Computed values

compound; functional; remark; ΔG of adsorption at 200 °C and a pressure of 10 Pa, harmonic adsorbate model [eV]; ΔG of adsorption at 300 °C and a pressure of 10 Pa, harmonic adsorbate model [eV]; ΔG of adsorption at 400 °C and a pressure of 10 Pa, harmonic adsorbate model [eV]
adsorbed CH₂CHCCH on the Si-terminated (011) facet of IrSi (axes chosen so that b < a < c); r²SCAN+rVV10//rev-vdW-DF2; the same calculation in rev-vdW-DF2 missed its lab check on binding energies; -1.71; -1.40; -1.09
CH2NH adsorbed on Mo/Si-terminated tetragonal MoSi2(110); rev-vdW-DF2; this method missed its lab check on binding energies; -0.80; -0.52; -0.25
AlH₃(N(CH₃)₃) adsorbed on the Cu (111) facet; rev-vdW-DF2; this method missed its lab check on binding energies; -0.28; -0.02; 0.23
CH₃CHCH₂ adsorbed on the Rh(111) surface; r²SCAN+rVV10//rev-vdW-DF2; "the same calculation in rev-vdW-DF2 missed its lab check on binding energies; the slab's lower magnetic state isn't used"; -0.28; -0.03; 0.23
F adatom on Si-terminated Mo₅Si₃(110); r²SCAN+rVV10//rev-vdW-DF2; the same calculation in rev-vdW-DF2 missed its lab check on binding energies; -3.90; -3.70; -3.49
CH3CHO adsorbed on Ir(211); optB88-vdW//rev-vdW-DF2; the same calculation in rev-vdW-DF2 missed its lab check on binding energies; -0.32; -0.05; 0.21
CH₂CNH adsorbed on the (111) facet of CoSi₂ with Si as the terminating layer; r²SCAN+rVV10//rev-vdW-DF2; the same calculation in rev-vdW-DF2 missed its lab check on binding energies; -1.13; -0.84; -0.56
SiCl₂F₂ on Ni-terminated δ-Ni₂Si(100), indexed with b < a < c; rev-vdW-DF2; this method missed its lab check on binding energies; 0.52; 0.76; 1.01
cyclo[CH2CH2CH2CH2CH2CH2CH2CH2] adsorbed on Ru(0001); r²SCAN+rVV10//rev-vdW-DF2; the same calculation in rev-vdW-DF2 missed its lab check on binding energies; 0.09; 0.34; 0.60
AlH₂(CH₃) adsorbed on the (110) facet of Al₃Ti with Al as the terminating layer; optB88-vdW//rev-vdW-DF2; the same calculation in rev-vdW-DF2 missed its lab check on binding energies; -0.57; -0.30; -0.03
CH₃CHCCCH₂ adsorbed on Ru/Si-terminated CsCl-type RuSi(110); RPBE//rev-vdW-DF2; the same calculation in rev-vdW-DF2 missed its lab check on binding energies; 0.56; 0.88; 1.19
WOCl3 adsorbed on W(110); RPBE//rev-vdW-DF2; the same calculation in rev-vdW-DF2 missed its lab check on binding energies; -1.88; -1.57; -1.27
SiCl₃F on Si-terminated RhSi(011) in the MnP structure, indexed with b < a < c; rev-vdW-DF2; this method missed its lab check on binding energies; 0.79; 1.02; 1.26
SiHI₃ on the Co/Si-terminated (100) surface of CoSi; RPBE//rev-vdW-DF2; "the same calculation in rev-vdW-DF2 missed its lab check on binding energies; an adsorbate has partly split; some starts fell apart, so it may be short-lived"; 0.13; 0.41; 0.67
BH₂N(C(CH₃)(NCH(CH₃)₂))(CH(CH₃)₂) on Co(0001); rev-vdW-DF2; this method missed its lab check on binding energies; -0.71; -0.38; -0.05
AlBr₂I on the Al/Sc-terminated (111) surface of Al₃Sc; optB88-vdW//rev-vdW-DF2; "the same calculation in rev-vdW-DF2 missed its lab check on binding energies; some starts fell apart, so it may be short-lived"; -0.96; -0.70; -0.44
AlH2Cp adsorbed on Al/Rh-terminated RhAl(110); r²SCAN+rVV10//rev-vdW-DF2; "the same calculation in rev-vdW-DF2 missed its lab check on binding energies; some starts fell apart, so it may be short-lived"; -2.36; -2.06; -1.76
HF(ads) on Si-terminated WSi₂(112), tetragonal phase; r²SCAN+rVV10//rev-vdW-DF2; the same calculation in rev-vdW-DF2 missed its lab check on binding energies; 0.63; 0.82; 1.00
TaCl5 adsorbed on N-terminated ε-TaN(10-11); rev-vdW-DF2; this method missed its lab check on binding energies; -2.77; -2.49; -2.22
N₂ adsorbed on the Pt(111) surface; rev-vdW-DF2; this method missed its lab check on binding energies; 0.77; 0.99; 1.20
Al(EtCp)(CH3)2 adsorbed on Al/Ni-terminated NiAl(110); optB88-vdW//rev-vdW-DF2; the same calculation in rev-vdW-DF2 missed its lab check on binding energies; 0.40; 0.71; 1.03
SiH₂Br₂ adsorbed on the (101̄2) facet of TaSi₂ with Si as the terminating layer; r²SCAN+rVV10//rev-vdW-DF2; "the same calculation in rev-vdW-DF2 missed its lab check on binding energies; some starts fell apart, so it may be short-lived"; 0.26; 0.53; 0.79
Si3H8 adsorbed on Si-terminated HfSi(210) (axes b < c < a); rev-vdW-DF2; "this method missed its lab check on binding energies; an adsorbate has partly split"; -1.07; -0.75; -0.44
Ni(PF₃)₄ on the Ni/Si-terminated (111) surface of NiSi; rev-vdW-DF2; this method missed its lab check on binding energies; 0.84; 1.11; 1.38
CH₃C(CH₂)OH adsorbed on the Mo(110) surface; optB88-vdW//rev-vdW-DF2; the same calculation in rev-vdW-DF2 missed its lab check on binding energies; -0.50; -0.21; 0.07
NHNH on the Hf/N-terminated (100) surface of HfN; r²SCAN+rVV10//rev-vdW-DF2; "the same calculation in rev-vdW-DF2 missed its lab check on binding energies; the program warned about an electronic state"; -2.24; -1.99; -1.74
atomic F adsorbed on Si/Ti-terminated Ti5Si3(0001); rev-vdW-DF2; "this method missed its lab check on binding energies; the program warned about an electronic state"; -5.45; -5.23; -5.01
Pt(CH3)3Cp adsorbed on Si-terminated PtSi(011) (axes b < a < c); optB88-vdW//rev-vdW-DF2; the same calculation in rev-vdW-DF2 missed its lab check on binding energies; 0.48; 0.76; 1.04
Al(C₂H₅)₃ adsorbed on the (110) facet of Al₃Ta with Al as the terminating layer; rev-vdW-DF2; "this method missed its lab check on binding energies; some starts fell apart, so it may be short-lived"; 0.06; 0.36; 0.66
Al(CH3CH(CH2)CH3)2I adsorbed on Al-terminated θ-CuAl2(001); r²SCAN+rVV10//rev-vdW-DF2; the same calculation in rev-vdW-DF2 missed its lab check on binding energies; -0.30; 0.00; 0.28
atomic I adsorbed on Si-terminated C54-TiSi2(111); RPBE//rev-vdW-DF2; the same calculation in rev-vdW-DF2 missed its lab check on binding energies; -0.99; -0.79; -0.59
CpH adsorbed on Si-terminated TiSi(210) (axes b < c < a); optB88-vdW//rev-vdW-DF2; the same calculation in rev-vdW-DF2 missed its lab check on binding energies; 0.42; 0.69; 0.96